{"compound": "reaction SiF* → F* + Si* on Si/Ti-terminated C54-TiSi2(131) (axes a < b < c)", "method": "rev-vdW-DF2", "remark": "not checked against measurements", "reaction energy for separately adsorbed reactants and products [eV]": -0.88}
{"compound": "otherwise clean Si(001)-2×1", "system": "reaction PH2* → PH* + H* (decomposition of an adsorbed fragment; the group's H moves to a surface Si atom that is two bonds from its site, and its P atom bonds to a surface Si atom that is two bonds from its site) at the two atoms of one dimer (Si-PH2 and Si-H), 2.36 nm² cell", "method": "RPBE//r2SCAN+rVV10", "remark": "not checked against measurements; a bare dimer is flat rather than buckled in some state; its electronic state is in doubt", "Δ_rE [eV]": -0.06}
{"compound": "C2H4(ads) → CH2CH(ads) + H(ads) on Si-terminated tetragonal MoSi2(112)", "method": "RPBE//rev-vdW-DF2", "remark": "not checked against measurements", "reaction energy for separately adsorbed reactants and products [eV]": -0.01}
{"compound": "bare copper(111)", "system": "reaction [C4H10N]* + Ru(EtCp)2 → EtCp* + [C4H10N]Ru(EtCp) (Ru(EtCp)2 = bis(ethylcyclopentadienyl)ruthenium) at a full inhibitor layer of butylamine (bound by BuNH2 → C4H10N* + ½ H2; 6.1 per nm²), less one molecule per cell,, 1.48 nm² cell", "method": "rev-vdW-DF2//r2SCAN+rVV10", "remark": "not checked against measurements; the reference layer relaxed to a lower form", "reaction energy from the separated reactants to the separated products [eV]": 2.75}
{"compound": "the reaction Ru(CH2C(CH)CH2)(C6H6)* → Ru(C6H6)* + CH2C(CH)CH2* on Ru(0001)", "method": "RPBE//rev-vdW-DF2", "remark": "this method puts whole depositions too far uphill", "reaction energy for separately adsorbed reactants and products [eV]": -0.12}
{"compound": "hydroxylated (0001) surface of α-Al2O3 with a bridging OH density of 15.3 nm⁻²", "system": "reaction OH* + CF3COOH → O2CCF3* + H2O (surface group's replacement), 1.37 nm² cell", "method": "RPBE//r2SCAN+rVV10", "remark": "not checked against measurements", "reaction energy from separated reactants to separated products [eV]": 0.29}
{"compound": "CHOH* dissociation to COH* + H* at the (111) surface of platinum", "method": "optB88-vdW//rev-vdW-DF2", "remark": "not checked against measurements", "reaction energy for separately adsorbed reactants and products [eV]": -0.48}
{"compound": "scission of surface-bound CCC into surface-bound C2 and a carbon adatom on Mo(110)", "method": "rev-vdW-DF2", "remark": "not checked against measurements", "reaction energy for separately adsorbed reactants and products [eV]": -0.78}
{"compound": "the reaction cyclo[CH(SiH3)CHCHCHCH]* → cyclo[CH(SiH2)CHCHCHCH]* + H* on Ru/Si-terminated CsCl-type RuSi(110)", "method": "r2SCAN+rVV10//rev-vdW-DF2", "remark": "not checked against measurements", "reaction energy for separately adsorbed reactants and products [eV]": -0.03}
{"compound": "CH3C(O)NC* → CH3CO* + CN* on Rh(111)", "method": "r2SCAN+rVV10//rev-vdW-DF2", "remark": "not checked against measurements; the slab's lower magnetic state isn't used", "reaction energy for separately adsorbed reactants and products [eV]": 0.23}
{"compound": "elementary step CH2CHCH* → CHCHCH* + H* on the Si-terminated (011) surface of PtSi (axes b < a < c)", "method": "r2SCAN+rVV10//rev-vdW-DF2", "remark": "not checked against measurements", "reaction energy for separately adsorbed reactants and products [eV]": 0.21}
{"compound": "elementary step MoCl4* + SiI3* → MoCl3* + SiClI3* on Si-terminated Mo3Si(110)", "method": "r2SCAN+rVV10//rev-vdW-DF2", "remark": "this method puts whole depositions too far uphill", "reaction energy for separately adsorbed reactants and products [eV]": -0.26}
{"compound": "dissociation of TaCl2* into TaCl* and Cl* on N-terminated ε-TaN(10-11)", "method": "RPBE//rev-vdW-DF2", "remark": "this method puts whole depositions too far uphill", "reaction energy for separately adsorbed reactants and products [eV]": -0.30}
{"compound": "surface decomposition of CH3CCH2* to CH3CCH* + H* on the Al termination of θ-CuAl2(001)", "method": "RPBE//rev-vdW-DF2", "remark": "not checked against measurements", "reaction energy for separately adsorbed reactants and products [eV]": 0.51}
{"compound": "H-terminated GaN(0001) apart from the reaction site", "system": "reaction OH* + H* → O* + H2(g) (elimination from an adsorbed fragment; the group's H leaves with the other site's H) at two neighbouring top atoms (Ga-OH and Ga-H), H on three top atoms in four, 1.05 nm² cell", "method": "rev-vdW-DF2//r2SCAN+rVV10", "remark": "not checked against measurements; the surface rearranged as it relaxed", "reaction energy to the separated products [eV]": 1.08, "surface reaction energy excluding product desorption [eV]": 1.01, "energy of desorption of the gaseous product [eV]": 0.08}
{"compound": "a-SiO2 (4.1 Si-CH3/nm²)", "system": "etch step (*O)3Si(CH3) + H2O(g) → (*O)2Si(CH3)(OH) + *OH (H2O breaking the Si-O back bond), at the Si that starts bonded to O at 1.62, O at 1.64, O at 1.67 and C at 1.85 Å, whose 1.62 Å bond breaks, 1.45 nm² cell", "method": "HSE06-D3(BJ)//r2SCAN+rVV10 with a ωB97M-V cluster correction", "remark": "not checked against measurements; may include the release of crowding strain; one patch of a glass that a learned potential made; one site of one small amorphous model", "relative energy of the product (separated reactants = 0) [eV]": 0.34}
{"compound": "decomposition of adsorbed CH2NH2 to adsorbed CH2 and adsorbed NH2 on Hf/N-terminated HfN(100)", "method": "rev-vdW-DF2", "remark": "not checked against measurements; the program warned about an electronic state", "reaction energy for separately adsorbed reactants and products [eV]": -0.17}
{"compound": "amorphous Si2N2O with 1.7 NH2, 3.4 OH and 3.4 NH per nm²", "system": "reaction O-H* + Ge2H6 → O-GeH3* + GeH4, 1.18 nm² cell", "method": "HSE06-D3(BJ)//r2SCAN+rVV10", "remark": "not checked against measurements; its edge-sharing tetrahedra may be unusually reactive; one patch of a glass that a learned potential made; the slab has a lower form", "reaction energy with the products still adsorbed, referenced to the separated reactants [eV]": -0.38, "reaction energy from the separated reactants to the separated products [eV]": -0.04, "energy required to desorb the gaseous product [eV]": 0.34}
{"compound": "OSiO* -> SiO* + O* on RhSi(011) with the MnP structure, Si-terminated, in the b < a < c setting", "method": "RPBE//rev-vdW-DF2", "remark": "not checked against measurements", "reaction energy for separately adsorbed reactants and products [eV]": 1.22}
{"compound": "reaction Ir(acac)3* + O* → Ir(acac)2* + CH3C(O)2CHC(CH3)O* on Ir(211)", "system": "acac: acetylacetonate", "method": "rev-vdW-DF2", "remark": "this method puts whole depositions too far uphill", "reaction energy for separately adsorbed reactants and products [eV]": -2.20}
{"compound": "bare tungsten(110)", "system": "reaction Ru(tmm)(CO)3 → Ru(tmm)(CO)2* + CO* (Ru(tmm)(CO)3 = tricarbonyl(trimethylenemethane)ruthenium) at a full inhibitor layer of acetic acid (bound by AcOH → C2H3O2* + ½ H2; 7.4 per nm²), less one molecule per cell,, 1.48 nm² cell", "method": "rev-vdW-DF2//r2SCAN+rVV10", "remark": "not checked against measurements; the inhibitors move aside, over an unknown barrier", "reaction energy with the products still adsorbed, referenced to the separated reactants [eV]": -0.03}
{"compound": "reaction Al(CH3CH(CH2)CH3)(acac)* → Al(acac)* + CH3CH(CH2)CH3* on Al-terminated RuAl(100)", "system": "acac: acetylacetonate", "method": "rev-vdW-DF2", "remark": "this method puts whole depositions too far uphill", "reaction energy for separately adsorbed reactants and products [eV]": 0.76}
{"compound": "B- and P-doped silica glass with B:P:Si = 3:2:14 (simulated as Si28B6P4O75)", "system": "reaction P-O + H2O → P-OH + H-O of one molecule with one P-O bond, at one 1.57 Å bond picked for a low transition state, with the attacked P bonded to 4 O, and the leaving O to 1 P and 1 Si at an angle of 128° to the bond", "method": "rev-vdW-DF2 on r2SCAN+rVV10 geometries", "remark": "the same calculation in r2SCAN+rVV10 missed its lab check on reaction energies; the glass is a bond-switching model", "energy of the product minus that of the free molecule plus the empty glass [eV]": -0.22}
{"compound": "H-covered Si(110)", "system": "reaction H* + H* → H2(g) (recombinative desorption) at two bonded surface atoms (Si-H and Ge-H), 1.25 nm² cell", "method": "rev-vdW-DF2//r2SCAN+rVV10", "remark": "not checked against measurements; other bonds change too; the surface rearranged as it relaxed", "reaction energy to the separated products [eV]": 1.52, "surface reaction energy excluding product desorption [eV]": 1.46, "energy of desorption of the gaseous product [eV]": 0.06}
{"compound": "reaction H2O* + O* → 2 OH* on Si-terminated IrSi(011) (axes b < a < c)", "method": "optB88-vdW//rev-vdW-DF2", "remark": "not checked against measurements", "reaction energy for separately adsorbed reactants and products [eV]": -2.00}
{"compound": "the reaction CH3O* → CH3* + O* on Si-terminated TaSi2(10-12)", "method": "optB88-vdW//rev-vdW-DF2", "remark": "not checked against measurements; the surface itself rearranges", "reaction energy for separately adsorbed reactants and products [eV]": -1.32}
{"compound": "surface reaction CH3CH(CH3)NCH_ads → CH3CH(CH2)NCH_ads + H_ads on CoAl(110), Al/Co termination", "method": "r2SCAN+rVV10//rev-vdW-DF2", "remark": "not checked against measurements; the slab's lower magnetic state isn't used", "reaction energy for separately adsorbed reactants and products [eV]": -0.33}
{"compound": "amorphous HfO2 film surface with an areal OH density of 6.7/nm²", "system": "reaction [C4H9O3P]H* + HfCp(NMe2)3 → [C4H9O3P]Hf(C5H5)(NMe2)2* + HNMe2 (HfCp(NMe2)3 = (cyclopentadienyl)tris(dimethylamido)hafnium) at a full inhibitor layer of butylphosphonic acid (bound by BuPO3H2 + OH* → PC4H10O3* + H2O; 3.3 per nm²), less one molecule per cell,, 1.19 nm² cell", "method": "optB88-vdW//r2SCAN+rVV10", "remark": "not checked against measurements; one patch of a glass that a learned potential made", "reaction energy with the products still adsorbed, referenced to the separated reactants [eV]": -1.49, "reaction energy from the separated reactants to the separated products [eV]": -1.35}
{"compound": "*NiHCl + *H → *NiCl + *H2 on the mixed Al/Ni-terminated NiAl(110) surface", "method": "r2SCAN+rVV10//rev-vdW-DF2", "remark": "this method puts whole depositions too far uphill", "reaction energy for separately adsorbed reactants and products [eV]": 0.99}
{"compound": "the reaction Al(CH3)I* → Al(CH3)* + I* on Al-terminated Al3Ta(110)", "method": "RPBE//rev-vdW-DF2", "remark": "this method puts whole depositions too far uphill", "reaction energy for separately adsorbed reactants and products [eV]": 0.24}
{"compound": "a-Si3N4 with an areal density of 4.3 per nm² for NH2 and 4.3 per nm² for NH", "system": "reaction N-H* + Ru(tmm)(CO)3 → N-Ru(CO)3(tmm·H)* (Ru(tmm)(CO)3 = tricarbonyl(trimethylenemethane)ruthenium) at a full inhibitor layer of CF3COOH (bound by CF3COOH + NH2* → C2O2F3* + NH3; 3.4 per nm²), less one molecule per cell,, 1.16 nm² cell", "method": "optB88-vdW//r2SCAN+rVV10", "remark": "not checked against measurements; its edge-sharing tetrahedra may be unusually reactive; one patch of a glass that a learned potential made; the slab has a lower form", "reaction energy with the products still adsorbed, referenced to the separated reactants [eV]": -0.21}
{"compound": "the reaction CH3CCHC* → CH2CCHC* + H* on Ni(111)", "method": "r2SCAN+rVV10//rev-vdW-DF2", "remark": "not checked against measurements", "reaction energy for separately adsorbed reactants and products [eV]": -0.10}